Computed values

DFT-PBEsol predicts that Ga5P4As (Imm2, No. 44) has an E_f of -0.38 eV atom⁻¹.
DFT-r2SCAN predicts that BaSr2MgO (P4/mmm, No. 123) has an E_f of -1.14 eV atom⁻¹.
PET-OMat-S (machine-learned potential) gives Cu2Al3 (P-3m1, No. 164) an E_f of -0.17 eV atom⁻¹.
DFT-HSE06 predicts that Rb3AlGa2Bi3H3 (R3) has an E_f of -0.31 eV atom⁻¹.
DFT-HSE06 gives CaCu2In (Pmma) an E_f of -0.26 eV atom⁻¹.
r²SCAN+D3(BJ) gives CaZn3O4 (Amm2) (remark: doubtful: it includes the strain energy of another functional's geometry) an E_f of -1.95 eV atom⁻¹.
DFT-HSE06 gives Mg3Au2Zn (P4/mmm, No. 123) (remark: doubtful: it includes the strain energy of another functional's geometry) an E_f of -0.42 eV atom⁻¹.
DFT-PBEsol gives Ca6Mg2C (Fm-3m, No. 225) an E_f of 0.00 eV atom⁻¹.
SevenNet-0 (machine-learned potential) gives MoNiGe (P-6m2, No. 187) an E_f of -0.17 eV atom⁻¹.
DFT (LDA) predicts that Hf4PtPd (P4/mmm, No. 123) has an E_f of -0.66 eV atom⁻¹.
rev-vdW-DF2 gives BaSrSn2Se4 (P2/m, No. 10) an E_f of -1.26 eV atom⁻¹.
WC predicts that MgZr2Sn (P4/mmm, No. 123) has an E_f of -0.34 eV atom⁻¹.
DFT-PBEsol gives HfNbPd4 (Pmmm, No. 47) an E_f of -0.60 eV atom⁻¹.
TM gives VHfWC3 (P-3m1) (remark: doubtful: it includes the strain energy of another functional's geometry) an E_f of -0.49 eV atom⁻¹.
DFT (LDA) gives Ga2S5 (C2/m, No. 12) an E_f of -0.48 eV atom⁻¹.
r²SCAN+rVV10 gives PbAl4Sb4S (R3m, No. 160) an E_f of -0.27 eV atom⁻¹.
MACE-MPA-0 (machine-learned potential) predicts that Sc2Co5NiB4 (Cmmm, No. 65) has an E_f of -0.55 eV atom⁻¹.
DFT-HSE06 gives Mg2Cu6B (Fm-3m) an E_f of 0.04 eV atom⁻¹.
DFT-HSE06 gives Mg2Zn3 (R-3m, No. 166) an E_f of 0.03 eV atom⁻¹.
PET-MAD-S 1.6 (machine-learned potential) gives B4P2AsSb (Pmm2, No. 25) an E_f of -0.11 eV atom⁻¹.
RPA@r²SCAN gives SrCd2O3 (Immm, No. 71) an E_f of -1.78 eV atom⁻¹.
SCAN predicts that CdZn5S4Te2 (P3m1) (remark: doubtful: it includes the strain energy of another functional's geometry) has an E_f of -0.69 eV atom⁻¹.
PET-MAD-S 1.6 (machine-learned potential) predicts that AgHg2BSe2S2 (Pmn21) has an E_f of -0.26 eV atom⁻¹.
DFT-HSE06 gives Fr4BiAsN4 (Fmm2) (remark: doubtful: it includes the strain energy of another functional's geometry) an E_f of 0.09 eV atom⁻¹.
BEEF-vdW gives K4NiP2S8 (P-1, No. 2) an E_f of -0.92 eV atom⁻¹.
r²SCAN+D3(BJ) gives Sr3Ca3Ga4As8 (C2, No. 5) an E_f of -1.05 eV atom⁻¹.
DFT-r2SCAN gives CsMgAuSe2 (P2/c, No. 13) an E_f of -1.15 eV atom⁻¹.
DFT (LDA) predicts that Pb3SnSe4 (P4/mmm, No. 123) (remark: doubtful: it includes the strain energy of another functional's geometry) has an E_f of -0.47 eV atom⁻¹.
DFT-r2SCAN gives Nb2Pt (P4/nmm, No. 129) an E_f of -0.43 eV atom⁻¹.
PET-OMat-S (machine-learned potential) predicts that TaMo2WN4 (Amm2, No. 38) has an E_f of -0.58 eV atom⁻¹.
BLYP gives PBiO5 (C2/c, No. 15) (remark: doubtful: it includes the strain energy of another functional's geometry) an E_f of -1.39 eV atom⁻¹.
SevenNet-0 (machine-learned potential) gives Hf2Ti2N4SO (Amm2, No. 38) an E_f of -1.72 eV atom⁻¹.